First-principles data

With r2SCAN+D3(BJ)-ATM, we obtain for the (100) surface of NaAg2AsO4 (I-42m) (12.3 Å film) a valence band maximum below the vacuum level of 5.85 eV.

Calculations on a (11-20) slab of NiMg<sub>2</sub>O<sub>3</sub> (P-3m1, #164) (thickness t = 4.5 Å) with DFT (PBEsol) yield a valence band maximum below the vacuum level of 3.82 eV.

Calculations on a 2D slab of Sn<sub>4</sub>GeS<sub>5</sub>Se<sub>5</sub> (Cm, #8) (1L) with PBEsol+D3(BJ) (remark: doubtful) yield a valence band maximum below the vacuum level of 6.19 eV.

Calculations on a (1 0 1) slab of Bi<sub>2</sub>CoTi<sub>4</sub> (I4/mcm, #140) (thickness t = 4.4 Å) with HSEsol yield a valence band maximum below the vacuum level of 4.36 eV.

With rVV10, we obtain for a sheet of Ga2SeS (Cm) (1 layer) (remark: doubtful) a valence band maximum below the vacuum level of 6.05 eV.

With DFT-LDA, we obtain for the (010) surface of MgCdS2 (Pmc21) (14.1 Å film) a valence band maximum below the vacuum level of 6.56 eV.

Calculations on a (1 0 0) slab of BaRbBr<sub>3</sub> (Pmmn, #59) (thickness t = 9.8 Å) with r2SCAN+rVV10 yield a valence band maximum below the vacuum level of 6.16 eV.

With HSE06 hybrid DFT, we obtain for the (11-20) surface of SrRh2O6 (P-31m) (10.4 Å film) (remark: doubtful: the cells may be in different spin or electronic states, so their differences needn't come from the stated change) a valence band maximum below the vacuum level of 6.37 eV.

Calculations on the (001) surface of CsTl2NbTe4 (I-42m) (4.5 Å film) with r2SCAN+D3(BJ) yield a valence band maximum below the vacuum level of 5.54 eV.

Calculations on a (100)-oriented slab of ZnSr<sub>2</sub>PAs (ca. 14 Å thick, in the ordered crystal's own setting, outermost P sites occupied by N) with HSE06 hybrid DFT yield a valence band maximum below the vacuum level of 2.95 eV.

With rSCAN, we obtain for a (11-20) slab of Pb<sub>4</sub>GeTe<sub>5</sub> (R-3m, #166) (thickness t = 8.9 Å) a valence band maximum below the vacuum level of 4.92 eV.

With HSE06 hybrid DFT, we obtain for a (0 1 0) slab of KRbS (Pnma, #62) (thickness t = 9.9 Å) a valence band maximum below the vacuum level of 3.62 eV.

Calculations on the (10-10) surface of TiRhP (P-62m) (5.4 Å film) with r2SCAN meta-GGA (remark: doubtful: the cell's symmetry or starting geometry may have kept it from a lower structure) yield a valence band maximum below the vacuum level of 3.82 eV.

With r2SCAN meta-GGA, we obtain for the (100) surface of InMnF3 (C2/m) (16.2 Å film) (remark: not the ground state) a valence band maximum below the vacuum level of 4.72 eV.

Calculations on the (100) surface of HfTiS4 (P21) (17.4 Å film) with SCAN+rVV10 yield a valence band maximum below the vacuum level of 6.32 eV.

With vdW-DF2, we obtain for a (1 0 0) slab of CdK<sub>2</sub>GeO<sub>4</sub> (I-4, #82) (thickness t = 14.7 Å) a valence band maximum below the vacuum level of 6.02 eV.